Simulation summary

## zircon-type HfSiO4, Co_Hf center, charge +1, spin 3, about C1 symmetry, nucleus: O with 1 Si at 1.62 Å, 1 Co at 2.03 Å and 1 Hf at 2.11 Å, 2.03 Å from the atom with the most spin
HSE06 results
remark: a lower, rearranged state exists; the ground state is unsure
net p spin on the atom (in its PAW sphere): 0.125 electrons

## cubic ordered Mg0.25Zn0.75Se (P-43m, No. 215), In_Mg center, chemically ordered alloy
HSE06 results
remark: a further charge may be stable; this method missed its lab check
highest stable charge: 1 e
lowest stable charge: 0.00 e

## amorphous 5:1:6 indium-gallium-zinc oxide, O atom (bonded to 1 In, 1 Ga and 2 Zn; 2.79 Å from the defect) at an O vacancy with one H 2.6 Å away (charge -1; as H on metal; the missing O was bonded to 2 In and 2 Zn; the metals nearest to the vacant site are In at 1.6 Å, In at 1.9 Å, Zn at 2.6 Å, Zn at 2.7 Å and Zn at 2.9 Å)
r2SCAN results
remark: such values missed their lab check; a learned potential made the glass; it may ionize in a larger cell; metals trap two of the electrons, and in HSE06 such forms are almost never as stable as charge +1
quadrupole coupling C_Q of ¹⁷O: -1.90 MHz
field-gradient asymmetry η: 0.56

## Si diffusion along the Σ13 (510)[001] symmetric tilt grain boundary in bcc Mo
r2SCAN results
remark: this method missed its lab check
segregation energy from its most stable site in bulk Mo (negative if bound): -1.05 eV

## diamond (C), In_C center, spin state with total moment 2 μB for defect charge +1 and 1 μB for defect charge 0
HSE06 results
remark: from an extrapolated curve; such barriers missed their lab check, and real ones can be far lower
classical capture barrier from the configuration-coordinate curves (hole capture at charge 0): 0.48 eV
Marcus capture barrier (hole capture at charge 0): 0.38 eV

## gaseous SnH2(NMe2)2, name: bis(dimethylamido)dihydridotin
binary-encounter-Bethe (BEB) theory on G0W0 levels//ωB97X-D3(BJ) results
remark: not checked against measurements
electron energy at the peak of the ionization cross section: 70 eV

## third intermediate in the aqueous cleavage of the Si-O bond of SiF3-OSiH3 (a cluster model of SiO2) by acid hydrolysis with H3O⁺, 6 further explicit waters, etchant at 1 mol/L, associative path; at this point: adduct
B3LYP-D4/C-PCM results
Si-O distance (bond to the leaving group): 1.874 Å

## cubic RuTi (Pm-3m, No. 221), interstitial Cl (Cl_i) diffusion, Cl surrounded by 3 Ru and 2 Ti at the rate-determining saddle point for three-dimensional diffusion
r2SCAN results
shortest Cl-Ru distance: 2.11 Å
shortest Cl-Ti distance: 2.13 Å
distance of Cl from the nearest ideal Ru site: 1.51 Å
length of Cl's hop: 2.17 Å

## As2Se3 (amorphous), reaction As-Se + HCl → As-Cl + H-Se of one molecule with one As-Se bond, at one 2.43 Å bond picked for a low transition state and for a low product, with the attacked As bonded to 3 Se, and the leaving Se to 2 As at an angle of 88° to the bond, with the molecule beside it, before it reacts
r2SCAN+rVV10 results
remark: a learned potential made the glass
distance from the attacked As to the leaving Se: 2.42 Å
distance from the attacked As to the molecule's Cl: 3.32 Å
distance from the molecule's Cl to the transferred H: 1.32 Å
distance from the leaving Se to the transferred H: 3.47 Å

## a-Ga2O3, O atom (bonded to 3 Ga; 2.85 Å from the defect) at an O vacancy (charge 0; the missing O was bonded to 3 Ga; nearest metals Ga at 1.6 Å, Ga at 1.8 Å, Ga at 2.1 Å, Ga at 3.1 Å and Ga at 3.3 Å)
LAK on r2SCAN geometries results
remark: such values missed their lab check; a learned potential made the glass
quadrupole coupling C_Q of ¹⁷O: 4.11 MHz

## uncovered, distorted (100) face of TaN in its cubic phase, C atom (bonded to 3 F and C; one of 2 alike) of intact adsorbed hexafluoroacetylacetone (enol), adsorbed at a surface density of 0.65 × 10¹⁴ per cm²
RPBE ΔSCF on r2SCAN+rVV10 geometries results
remark: not checked against measurements; the thin slab distorts; the surface is metastable, as it has a lower form; the slab is probably too thin, so it may be 0.4 eV off
core-level C 1s binding-energy shift (relative to C bonded to 3 F and C in gaseous Hhfac, a mean over 2 such atoms, after adding the adsorbate-free surface's work function): -3.33 eV

## post-reactive complex for WOCl4 + Ga(CH3)3 → WO(CH3)Cl3 + Ga(CH3)2Cl (ligand exchange, gas phase), S = 0
ωB97X-D3(BJ) results
Ga-Cl distance (bond that the reaction forms): 2.32 Å
Ga-Cl Mayer bond order (bond that the reaction forms): 0.58

## isolated Sn adatom on single-layer hexagonal BN
transition-state theory on HSE06//r2SCAN+rVV10 with r2SCAN+rVV10's prefactor results
remark: the same calculation in r2SCAN+rVV10 missed its lab check on barriers
rate per path of hopping in the easiest direction (25 °C): 5e+09 s⁻¹
rate per path of hopping in the easiest direction (100 °C): 1.8e+10 s⁻¹
rate per path of hopping in the easiest direction (250 °C): 7.7e+10 s⁻¹

## gaseous ReBr5, name: rhenium pentabromide
binary-encounter-Bethe (BEB) theory on G0W0 levels//ωB97X-D3(BJ) results
remark: not checked against measurements
total electron-impact ionization cross section at 70 eV: 27.1 Å²
total electron-impact ionization cross section at 100 eV: 25.3 Å²
total electron-impact ionization cross section at 200 eV: 19.0 Å²
total electron-impact ionization cross section at 500 eV: 10.7 Å²
total electron-impact ionization cross section at 1000 eV: 6.35 Å²

## argutite (GeO2), Os_Ge center, charge +1, spin 3/2, about D2h symmetry, nucleus: O with 2 Ge at 1.89 Å and 1 Os at 1.94 Å, 1.94 Å from the atom with the most spin, mean of 2 alike
PBEsol on HSE06 geometries results
remark: the ground state is unsure; not a gapped ground state in this method
isotropic ¹⁷O hyperfine coupling a: 0.34 MHz
axial ¹⁷O hyperfine coupling b (A∥ = a + 2b): -4.18 MHz
quadrupole coupling eQVzz/h of ¹⁷O: 6.80 MHz
net spin on the atom (in its Voronoi cell): 0.117 electrons

## the aqueous oxidation of the Si-Si bond of Si(OH)3-SiH2OH (a cluster model of silicon) by H2O2, 3 further explicit waters, etchant at 1 mol/L, multistep oxidation
LC-ωPBE-D3(BJ)/SMD//B3LYP-D4 results
remark: this method missed its lab check; in ωB97M-V/SMD it lies below a neighboring minimum, so is no barrier from that side
Gibbs energy of the second transition state relative to the separated reactants (H transfer, 25 °C): 62.8 kJ/mol

## InAlP2 (P-4m2), Y on Al's site, with the pure elements as reservoirs
HSE06 results
remark: a hybrid suits this metal reservoir poorly; not checked against measurements
formation energy with Fermi level in mid gap: -0.50 eV
most stable charge with Fermi level in mid gap: 0.00 e
formation energy with Fermi level at valence band top (charge 0): -0.50 eV

## amorphous oxide of In and Ga in the atomic ratio 1:5, O atom (bonded to 3 Ga; 3.25 Å from the defect) at an O vacancy with one H 2.2 Å away (charge -1; as H on metal; the missing O was bonded to 3 Ga; the metals nearest to the vacant site are Ga at 1.5 Å, Ga at 1.6 Å, Ga at 2.2 Å, In at 3.2 Å and Ga at 3.4 Å)
r2SCAN results
remark: such values missed their lab check; a learned potential made the glass; metals trap two of the electrons, and in HSE06 such forms are almost never as stable as charge +1
quadrupole coupling C_Q of ¹⁷O: 4.48 MHz
field-gradient asymmetry η: 0.20

## TaSi2 (P6222), C migration by the interstitial mechanism
r2SCAN results
remark: not checked against measurements
migration barrier for diffusion along [001] (without zero-point energy): 0.82 eV
migration barrier for diffusion along [001] (with zero-point energy): 0.77 eV

## ordered Hf0.5Zr0.5O2 (Pc, No. 7), La_Zr-Si_Hf associate, polar orthorhombic phase, Hf and Zr in alternate (001) planes, charge 0, spin 1/2, about C1 symmetry, nucleus: Hf with 7 O at 2.09 to 2.32 Å, 3.44 Å from the atom with the most spin
PBEsol on HSE06 geometries results
remark: a lower, rearranged state exists; the isotropic part lacks core polarization
isotropic ¹⁷⁷Hf hyperfine coupling a: -11.2 MHz
axial ¹⁷⁷Hf hyperfine coupling b (A∥ = a + 2b): 0.33 MHz

## formation of MoO(HCOO)(OH)Br2 from MoO2Br2 and HCOOH via gas-phase addition
PW6B95-D3(BJ)//ωB97X-D3(BJ) results
remark: not checked against measurements
reaction enthalpy at 298 K: 2.7 kJ/mol

## amorphous In-Ga-Zn oxide (In:Ga:Zn = 3:2:1), O atom (bonded to 3 In and 1 Zn; 2.79 Å from the defect) at an O vacancy with one H 2.4 Å away (charge -1; as H on metal; the missing O was bonded to 1 In, 1 Ga and 2 Zn; the metals nearest to the vacant site are In at 1.7 Å, In at 1.9 Å, Ga at 2.5 Å, In at 2.5 Å and In at 3.4 Å)
r2SCAN results
remark: not checked against measurements; a learned potential made the glass; it may ionize in a larger cell; metals trap two of the electrons, and in HSE06 such forms are almost never as stable as charge +1; without the cell's charged background, about 0.2 eV higher per unit of positive charge; with the core hole its sign may differ
initial-state O 1s binding-energy shift (relative to its element's mean in the defect-free film): -0.16 eV
initial-state O 1s binding-energy shift (relative to the same atom without the defect): -0.19 eV

## amorphous 2:1:1 indium-gallium-zinc oxide, O atom (bonded to 2 In, 1 Ga and 1 Zn; 2.91 Å from the defect) at an O vacancy with one H 2.2 Å away (charge -1; as H on metal; the missing O was bonded to 1 In and 2 Ga; the metals nearest to the vacant site are Ga at 1.0 Å, Ga at 1.8 Å, In at 2.7 Å, In at 3.0 Å and Zn at 3.4 Å)
r2SCAN results
remark: such values missed their lab check; a learned potential made the glass; metals trap two of the electrons, and in HSE06 such forms are almost never as stable as charge +1; the sign means little, as η is near 1
quadrupole coupling C_Q of ¹⁷O: -1.69 MHz
field-gradient asymmetry η: 0.93

## gallium vacancy near the interface of Si3N4 with the two polar faces of Al0.25Ga0.75N, 5.8 Å into the Al0.25Ga0.75N from interface 1, the metal face, (0001), of Al0.25Ga0.75N against Si3N4, site bonded to 4 N
HSE06 results
remark: one site in one model; this method missed its lab check
effective correlation energy U (charge -1): 0.36 eV
effective correlation energy U (charge -2): 0.49 eV